With HSE06-D3(BJ)//r2SCAN+rVV10, we obtain for the reaction Si-H* + MoCl5 → Si-MoCl4* + HCl (ligand exchange on a hydrogen-ended surface) on Si(100)-(2×1), with one H on each dimer atom (1.18 nm² cell) (remark: not checked against measurements) a ΔE_ads before reaction (negative if bound) of -0.96 eV, a reaction energy with both reactants and products at infinite separation of -0.72 eV, an energy of the adsorbed products relative to the separated reactants, before desorption of -0.99 eV and a desorption energy of the gaseous product of 0.27 eV.

With r2SCAN+rVV10, we obtain for the ligand transfer F* + Hhfac → hfac* + HF, which hands hfac to a top Si atom (originally bonded to 3 O and 1 F) on amorphous SiO2 with 4.1×10¹⁴ F atoms/cm² (periodic surface cell, 1.45 nm² in area) (remark: not checked against measurements; one patch of a glass that a learned potential made) an adsorption energy of the reactant in the initial state, negative when bound of -0.69 eV, an energy of the separated products relative to the separated reactants of 0.80 eV, a ΔE from separated reactants to adsorbed products, prior to desorption of 0.43 eV and a product desorption energy of 0.37 eV.

Calculations on the reaction SiH3CH3(g) → SiH3* + CH3* (dissociative adsorption) at neighbouring atoms of two dimers in one row (bare Ge and bare Ge) on 2×1-reconstructed Si(001), otherwise H-terminated (slab model with a 2.36 nm² lateral cell) with HSE06-D3(BJ)//r2SCAN+rVV10 (remark: not checked against measurements) yield a ΔE_ads before reaction (negative if bound) of -0.56 eV and a product energy referenced to the separated reactants of -2.09 eV.